DFT results

crystal, space group, case, method, work function φ [eV]
Ru4U2Dy3, C2/m, (20-1) facet, DFT (r2SCAN), 2.9
AlTiHf, P-3m1, (01-12) facet, DFT (r2SCAN), 4.2
NiAs-type ZrTe, P63/mmc, (10-12) surface, r2SCAN+rVV10, 3.7
TaZr4N4, I4/m, (100) facet, r2SCAN+rVV10, 3.1
Ni2TiIn, Fm-3m, "(311) surface, no spin", DFT (r2SCAN), 4.1
RhNbGe, Pnma, (101) facet, r2SCAN+rVV10, 4.3
CuPdCa, Imma, (013) facet, DFT (r2SCAN), 3.2
NbHf2Ge2, P4/mbm, (310) facet, r2SCAN+rVV10, 4.2